Calculated properties

compound  symmetry  functional  calculated band gap [eV]
NbS8Ti4  #166  DFT-HSE06  0.00
AgInS4Si  #82  GW (G0W0@r²SCAN)  3.20
Ca2AcRuO6  Pc  DFT-HSE06  2.86
L21 CuNi2Sb  -  DFT-r2SCAN  0.00